TASK on r2SCAN geometries predicts that hexagonal GaN (P63mc) in which Hg substitutes for 1.39% of the Ga (dopant concentration 6.1×10²⁰ cm⁻³) (periodic array of neutral dopants, at the undoped r2SCAN lattice, no spin-orbit coupling) (remark: not checked against measurements; its carriers are neither clearly free nor bound) has a host-core-aligned shift of the conduction band minimum (CBM) with doping of -0.027 eV, a spectral weight P_Km(k) of the conduction band edge state of 99 %, a projection of the CBM state onto Hg of 1.8 % and a conduction band edge spin splitting (minority minus majority) of 0.018 eV. HSE06 on r2SCAN geometries predicts that Si (Fd-3m) with Zn on 1.56% of the Si sites (7.7×10²⁰ cm⁻³) (periodic array of neutral dopants, at the undoped r2SCAN lattice, no spin-orbit coupling) (remark: not checked against measurements; its carriers are neither clearly free nor bound) has a host-core-aligned shift of the conduction band minimum (CBM) with doping of 0.077 eV, a spectral weight P_Km(k) of the conduction band edge state of 98 % and a projection of the CBM state onto Zn of 1.1 %. HSE06 on r2SCAN geometries gives Zn-doped cubic BN (F-43m) with 1.56% of the B sites substituted (1.3×10²¹ cm⁻³) (periodic array of neutral dopants, at the undoped r2SCAN lattice, no spin-orbit coupling) (remark: not checked against measurements; its carriers are neither clearly free nor bound) a host-core-aligned shift of the conduction band minimum (CBM) with doping of 0.056 eV, a spectral weight P_Km(k) of the conduction band edge state of 98 % and a projection of the CBM state onto Zn of 2.1 %. r2SCAN on r2SCAN+rVV10 geometries gives silicon-doped 2H-WS2 (P63/mmc) at a doping level of 7.7×10²⁰ atoms/cm³ (2.08% S-site substitution) (bulk layered crystal, periodic array of neutral dopants, at the undoped r2SCAN+rVV10 lattice, no spin-orbit coupling) (remark: not checked against measurements) a host-core-aligned shift of the conduction band minimum (CBM) with doping of 0.018 eV, a spectral weight P_Km(k) of the conduction band edge state of 96 % and a projection of the CBM state onto Si of 0.2 %. LAK on r2SCAN+rVV10 geometries predicts that HfS2 (P-3m1) with P on 5.56% of the S sites (1.7×10²¹ cm⁻³) (bulk layered crystal, periodic array of neutral dopants, at the undoped r2SCAN+rVV10 lattice, no spin-orbit coupling) (remark: not checked against measurements) has a host-core-aligned shift of the conduction band minimum (CBM) with doping of 0.061 eV, a spectral weight P_Km(k) of the conduction band edge state of 99 %, a projection of the CBM state onto P of 1.7 % and a conduction band edge spin splitting (minority minus majority) of 0.019 eV.